Computed values

PBEsol run on YCo2P2 (space group P-3m1, #164), neutral cobalt vacancy, 30-atom supercell, elemental reference states finished: E_f = 1.85 eV